Calculations on KLiCu2Br4 (I222) (+1% uniaxial strain along [010]) with HSE06 yield a longest distance from Cu to its first shell of neighbours of 2.672 Å.